Q: What does DFT (r2SCAN) give for LaV3Sb4 [Cm]?
A: The net moment is 0.00 μB per atom.

Q: What does DFT (r2SCAN) give for SrCuScF6 [P-31c]?
A: The net moment is 0.00 μB per atom.